Computed values

La₅PSe₄ (space group I4/mmm, tetragonal), neutral Pᵢ, simulation box of 30 atoms
functional: r2SCAN meta-GGA
near-Fermi-level density of states (DOS, window half-width ≈ 0.4 eV): 0.405 states/eV per atom

TaMo₂ReSe₈ (space group Pmm2, orthorhombic)
functional: rev-vdW-DF2
near-Fermi-level density of states (DOS, window half-width ≈ 0.4 eV): 0.448 states/eV per atom
maximum local spin moment: 0.001 Bohr magnetons

Sr₃Cu₂Sn₇ (space group P2/m, monoclinic), neutral V_Cu, simulation box of 24 atoms
functional: r2SCAN+D3(BJ)-ATM+SOC
near-Fermi-level density of states (DOS, window half-width ≈ 0.4 eV): 0.404 states/eV per atom

Ni₂AuSn₄ (space group R3̄m, rhombohedral), Cd_Au, 1 out of 4
functional: r2SCAN+SOC
near-Fermi-level density of states (DOS, window half-width ≈ 0.4 eV): 0.366 states/eV per atom

Ti₆Mo₂SiC₃ (space group C2, monoclinic), neutral Si_C (next to 1 Mo and 5 Ti), 24-atom host supercell, chemical potentials taken from the elemental phases
functional: r2SCAN meta-GGA
E_form: 2.16 eV

CsAlTe2 (space group C2/c)
functional: BLYP
orientationally averaged effective hole mass (harmonic average): 1.062 mₑ

Ru₂RhCo₃ (space group P3m1, trigonal)
functional: MACE-MPA-0 (machine-learned potential)
Voigt–Reuss–Hill shear modulus: 124.5 GPa
VRH-averaged elastic modulus E: 318.7 GPa
elastic modulus C11: 456.0 GPa
elastic modulus C12: 162.6 GPa
elastic modulus C13: 131.5 GPa
elastic modulus C33: 411.9 GPa

Cu₄In₃AlSe₈ (space group P1, triclinic), Sn_In (site 3 of 3), 1 out of 6
functional: r2SCAN meta-GGA
remark: doubtful
energy of substitution: 1.39 eV

RhCu₅ (space group Cmmm, orthorhombic), neutral V_Rh, simulation box of 36 atoms
functional: MS1
near-Fermi-level density of states (DOS, window half-width ≈ 0.4 eV): 0.517 states/eV per atom

CrB-type YGe
functional: rev-vdW-DF2
calculated band-gap energy: 0.00 eV
observed: band gap 0 eV (metallic, no gap)

CdZn₃Se₂Te₂ (space group Amm2, orthorhombic), Bi_Te (next to 2 Cd and 2 Zn), 1 out of 8
functional: PET-OMat-S (machine-learned potential)
energy of substitution: 1.91 eV

In₂Ga₂Al₃Sb₇ (space group Imm2, orthorhombic), neutral Ga_In, 28-atom host supercell, chemical potentials taken from the elemental phases
functional: r2SCAN meta-GGA
E_form: 0.03 eV

TiCrAl6 (space group P4/mmm)
functional: DFT (PBEsol)
unit-cell parameter a: 3.791 angstrom
unit-cell parameter c: 8.285 angstrom
density: 3.650 g/cm^3
mean nearest-neighbour (NN) spacing: 2.681 angstrom
mean interatomic distance between aluminum and its 12 nearest neighbouring atoms: 2.766 angstrom

TaMo₃C₂N₂ (space group P6̄m2, hexagonal)
functional: DFT (PBEsol)
near-Fermi-level density of states (DOS, window half-width ≈ 0.2 eV): 0.245 states/eV per atom
Voigt–Reuss–Hill shear modulus: 269.7 GPa
VRH-averaged elastic modulus E: 650.0 GPa
elastic modulus C11: 670.4 GPa
elastic modulus C12: 179.8 GPa
elastic modulus C13: 192.2 GPa

MgAl₂O₄ (space group Cmcm, orthorhombic), Te_Al, 1 out of 12
functional: MACE-MPA-0 (machine-learned potential)
energy of substitution: 8.86 eV

Sr2SbSnP (space group P21/m), (010) surface, 4.4 Å film
functional: HSE06 hybrid DFT
γ_surf: 0.50 J/m2

CdHgSeTe (space group Cm, monoclinic)
functional: PET-OMAD-S (machine-learned potential)
Voigt–Reuss–Hill shear modulus: 13.34 GPa
VRH-averaged elastic modulus E: 36.40 GPa
Poisson's ratio (Voigt–Reuss–Hill average): 0.364

HfTi₂C₂N (space group P3m1, trigonal), neutral N_C (next to 6 Ti), 54-atom host supercell, chemical potentials taken from the elemental phases
functional: HSE06 hybrid DFT
remark: doubtful: it includes the strain energy of another functional's geometry
E_form: -1.50 eV

ferroelectric orthorhombic HfO₂(110) surface, 7.2 Å thick film
functional: HSE06 hybrid DFT
γ_surf: 1.58 J/m2

Hf₃Ta₃ZrV₂ (space group R3, rhombohedral)
functional: PBEsol+SOC
near-Fermi-level density of states (DOS, window half-width ≈ 0.4 eV): 1.303 states/eV per atom
energy relative to the composition-weighted average of HfTaZr and HfTaV in their P3m1 forms: -13.78 meV per atom

Ta2Nb2Mn (space group I4/mmm), neutral Ta vacancy, 25-atom cell, from the pure elements
functional: optB88-vdW
remark: doubtful: it includes the strain energy of another functional's geometry
E_form: 3.73 eV

NiAs-type CoS (space group P63/mmc), (10-10) surface, 8.6 Å film
functional: HSE06 hybrid DFT
calculated band-gap energy: 0.00 eV

MgTi₅ (space group P6̄m2, hexagonal), neutral Ti_Mg, simulation box of 24 atoms
functional: HSE06 hybrid DFT
near-Fermi-level density of states (DOS, window half-width ≈ 0.4 eV): 0.616 states/eV per atom

Ba₄Sn₃TeS₁₂ (space group Pm, monoclinic)
functional: HSE06 hybrid DFT
median photon energy of the optical transitions: 5.750 eV

LaRhGe (space group P6₃/mmc, hexagonal)
functional: HSE06 hybrid DFT
calculated band-gap energy: 0.00 eV

2H-CuGaO₂, Sn_Ga, 1 out of 8
functional: DFT-LDA
remark: doubtful: it includes the strain energy of another functional's geometry
energy of substitution: 2.79 eV

Cd₂Zn₄STe₅ (space group P1, triclinic), neutral S_Te (site 4 of 5), simulation box of 24 atoms
functional: GW (G₀W₀@r2SCAN)
calculated largest gap near EF: 1.901 eV
calculated energy of the lowest unoccupied state relative to the highest occupied state: 1.901 eV

Ca₃Ta₃WN₇Cl (space group R3m, rhombohedral), pair in the far arrangement
functional: SCAN+rVV10
near-Fermi-level density of states (DOS, window half-width ≈ 0.4 eV): 0.257 states/eV per atom

Rh₅AgIn₄ (space group P4/mmm, tetragonal)
functional: DFT (PBEsol)
elastic modulus C33: 229.2 GPa
elastic modulus C44: 94.58 GPa
Poisson's ratio (Voigt–Reuss–Hill average): 0.331
longitudinal wave velocity of the polycrystalline aggregate: 4.835 km s⁻¹
polycrystalline shear wave velocity: 2.429 km s⁻¹
Debye characteristic temperature from elastic data: 321.9 K

Hf2ScNb5C8 (space group P1), close pair
functional: HSE06 hybrid DFT
remark: doubtful: it includes the strain energy of another functional's geometry
binding energy Eb of the defect pair (negative for attraction): -0.095 eV

fcc Zr, Hf_Zr, 1 out of 27
functional: AM05
near-Fermi-level density of states (DOS, window half-width ≈ 0.4 eV): 1.495 states/eV per atom

TiSiO₄ (space group F4̄3m, cubic), neutral Hᵢ, simulation box of 24 atoms
functional: HSE06 hybrid DFT
calculated largest gap near EF: 5.837 eV
calculated energy of the lowest unoccupied state relative to the highest occupied state: 5.837 eV
total magnetic moment per cell: 1 Bohr magnetons
maximum local spin moment: 0.381 Bohr magnetons